{"compound": "Hf3ZrSe6Te2", "space_group": "Cm", "method": "PET-OMat-S (machine-learned potential)", "remark": "doubtful: it includes the strain energy of another functional's geometry", "heat of formation [eV/atom]": -1.21}